NbW₄(110) (I4/mmm), 9.0 Å film | MACE-MPA-0 (machine-learned potential) | E_surf: 3.07 J m-2
GaVC2 (P63mc), (11-20) surface, 5.0 Å film | PET-OMAD-S (machine-learned potential) | E_surf: 2.02 J m-2
CdZn2SSe2 (Cm), (010) surface, 4.1 Å film | DFT-LDA (remark: doubtful: it includes the strain energy of another functional's geometry) | E_surf: 0.49 J m-2
PtNiSi₂(010) (Pmc2₁), 5.9 Å film | DFT (PBEsol) (remark: doubtful: it includes the strain energy of another functional's geometry) | E_surf: 2.28 J m-2
SrLaGaO4 (I4mm), (100) surface, 7.7 Å film | DFT (PBE) (remark: doubtful: it includes the strain energy of another functional's geometry) | E_surf: 0.99 J m-2
ordered Hf₀.₅Ti₀.₅O₂(001) (P2₁), 10.2 Å film | DFT (PBE) (remark: doubtful: it includes the strain energy of another functional's geometry) | E_surf: 2.59 J m-2
ordered Mg₀.₅Zn₀.₅O(112̄0) (R3m), 8.2 Å film | DFT (PBE) | E_surf: 1.09 J m-2
MgCuP(100) (Pnma), 12.9 Å film | PET-OMat-S (machine-learned potential) | E_surf: 0.80 J m-2
Ru(0001), 4.3 Å film | DFT (PBE) | E_surf: 2.55 J m-2
h-BN-type MgO(0001), 6.3 Å film | DFT (PBEsol) (remark: doubtful: it includes the strain energy of another functional's geometry) | E_surf: 0.93 J m-2 [experiment: MgO (phase not stated): surface energy = 1.2 J/m² (single crystal, effective cleavage initiation energy, approximate mean, precracked and tested at 77 K, double-cantilever beam cleavage)]
YScN₂(110) (P4/mmm), 9.5 Å film | DFT-LDA (remark: doubtful: it includes the strain energy of another functional's geometry) | E_surf: 1.20 J m-2
ordered NiGe₀.₅Si₀.₅(010) (P2₁/m), 5.0 Å film | PW91 (remark: doubtful: it includes the strain energy of another functional's geometry) | E_surf: 1.57 J m-2
SnS2 (I-42d), (110) surface, 10.8 Å film | DFT (PBE) | E_surf: 0.49 J m-2
WMo2Si6 (C222), (001) surface, 19.7 Å film | DFT (PBE) (remark: doubtful: it includes the strain energy of another functional's geometry) | E_surf: 1.93 J m-2
LaO(110) (Fm3̄m), 7.2 Å film | PBE+D3 (remark: doubtful: it includes the strain energy of another functional's geometry) | E_surf: 1.64 J m-2
MoWN2 (P-6m2), (11-20) surface, 8.5 Å film | rev-vdW-DF2 (remark: doubtful: it includes the strain energy of another functional's geometry) | E_surf: 2.27 J m-2
Fe₂Co(010) (Fmmm), 9.9 Å film | RPBE (remark: doubtful: it includes the strain energy of another functional's geometry) | E_surf: 2.28 J m-2
YScInN₃(110) (I4mm), 4.7 Å film | DFT (PBE) (remark: doubtful: it includes the strain energy of another functional's geometry) | E_surf: 0.79 J m-2
Ni(001), 6.9 Å film | revPBE (remark: doubtful: it includes the strain energy of another functional's geometry) | E_surf: 2.04 J m-2 [experiment: Ni (Fm-3m): mean surface energy = 2.28 J/m² (solid-vapor surface)]
delafossite PdCoO2 (R-3m), (11-20) surface, 5.6 Å film | DFT (PBEsol) | E_surf: 1.76 J m-2
PtCo₂Si₆(001) (Immm), 5.7 Å film | PET-OMat-S (machine-learned potential) | E_surf: 1.63 J m-2
ordered In₀.₄Ga₀.₆P(112̄0) (R3m), 7.9 Å film | DFT-LDA (remark: doubtful: it includes the strain energy of another functional's geometry) | E_surf: 0.83 J m-2
ordered Ga₀.₂Al₀.₈As(010) (Cm), 8.0 Å film | optB88-vdW (remark: doubtful: it includes the strain energy of another functional's geometry) | E_surf: 0.85 J m-2
Ag₂CoSn(100) (P4/nmm), 6.1 Å film | DFT (PBE) (remark: doubtful: it includes the strain energy of another functional's geometry) | E_surf: 0.95 J m-2